Computed values

Task: estimate the r²SCAN result for Cu2CdSiSe4(102) surface in I-42m (terminated by Se over Cu2CdSiSe2).
Answer: azimuthally averaged tensile surface stress 0.5 N/m

Q: What does r²SCAN give for CrB-type niobium monoboride(110) surface (terminated by Nb over B)?
A: The azimuthally averaged tensile surface stress is 4.1 N/m.

Q: What does r²SCAN give for B2 nickel monoaluminide(110) surface (terminated by NiAl over NiAl)?
A: The azimuthally averaged tensile surface stress is 3.4 N/m.

Task: estimate the r²SCAN result for La2InGa(100) surface in P4/mmm (terminated by a half layer of InGa over 2 La).
Answer: azimuthally averaged tensile surface stress 0.8 N/m